First-principles data

r²SCAN predicts that NaPbRhF6 (space group P42nm) has a theoretical electronic band gap of 2.37 eV.
HSE predicts that O4 Sn1 Te1 (space group Pnc2, No. 30) has a theoretical electronic band gap of 2.94 eV.